Simulation summary

3C-SiC [F-43m], Cd on C's site, charge +4, no free-carrier scattering by HSE06 (partly with r2SCAN force constants) + T-matrix and Boltzmann transport (remark: the same calculation in r2SCAN missed its lab check on dopants that give free carriers; the defect's scattering is probably a little low; from a small supercell, whose images affect the defect strongly; rough, as an atom is too loosely held to be harmonic) -> lattice thermal conductivity κL (300 K, 1e17 defects/cm³) 529 W m⁻¹ K⁻¹, lattice thermal conductivity at room temperature for a defect concentration of 1 × 10¹⁸ cm⁻³ 511 W m⁻¹ K⁻¹, lattice thermal conductivity κl (300 K, 1e19 defects/cm³) 417 W m⁻¹ K⁻¹, lattice thermal conductivity at room temperature for a defect concentration of 1 × 10²⁰ cm⁻³ 182 W m⁻¹ K⁻¹, κ_lat(300 K) at a defect concentration of 1×10²¹ cm⁻³ 40.6 W m⁻¹ K⁻¹